We ran r2SCAN+U on quadruple perovskite Fe4Cu3DyO12 and found that its modulus of rigidity (G) is 103 GPa, its Young's modulus of elasticity is 265 GPa, its lateral contraction ratio ν is 0.29, its D_calc is 6.40 g/cc, its hydrostatic bulk modulus is 212 GPa and its universal elastic anisotropy index is 0.00.
When Sr3NiIrO6 (R-3c) is calculated with r2SCAN+U, the modulus of rigidity (G) is 57.4 GPa, the Young's modulus of elasticity is 149 GPa, the lateral contraction ratio ν is 0.29, the D_calc is 6.81 g/cc, the hydrostatic bulk modulus is 120 GPa and the universal elastic anisotropy index is 0.20.
When C12H10ClIN2 (P-1) is calculated with r2SCAN+rVV10, the modulus of rigidity (G) is 4.3 GPa, the Young's modulus of elasticity is 11.5 GPa, the lateral contraction ratio ν is 0.35, the D_calc is 1.92 g/cc, the hydrostatic bulk modulus is 11.9 GPa and the universal elastic anisotropy index is 3.1.
When Ba6Se5S (C2/m) is calculated with r2SCAN+rVV10, the modulus of rigidity (G) is 24.0 GPa, the Young's modulus of elasticity is 60.4 GPa, the lateral contraction ratio ν is 0.26, the D_calc is 4.88 g/cc, the hydrostatic bulk modulus is 41.5 GPa and the universal elastic anisotropy index is 1.1.
When Co3Zn2 (R-3m) is calculated with r²SCAN, the modulus of rigidity (G) is 68.1 GPa, the Young's modulus of elasticity is 179 GPa, the lateral contraction ratio ν is 0.32, the D_calc is 8.70 g/cc, the hydrostatic bulk modulus is 162 GPa and the universal elastic anisotropy index is 2.2.
When C10H11FINO2 (P-1) is calculated with r2SCAN+rVV10, the modulus of rigidity (G) is 5.6 GPa, the Young's modulus of elasticity is 14.5 GPa, the lateral contraction ratio ν is 0.29, the D_calc is 2.05 g/cc, the hydrostatic bulk modulus is 11.2 GPa and the universal elastic anisotropy index is 5.5.
We ran r²SCAN on GaAg2YS4 (P1) and found that its modulus of rigidity (G) is 16.9 GPa, its Young's modulus of elasticity is 45.3 GPa, its lateral contraction ratio ν is 0.34, its D_calc is 4.64 g/cc, its hydrostatic bulk modulus is 47.4 GPa and its universal elastic anisotropy index is 0.79.
We ran r²SCAN on Cu4Ti3Ge2 (P-62m) and found that its modulus of rigidity (G) is 77.9 GPa, its Young's modulus of elasticity is 200 GPa, its lateral contraction ratio ν is 0.28, its D_calc is 7.16 g/cc, its hydrostatic bulk modulus is 152 GPa and its universal elastic anisotropy index is 0.33.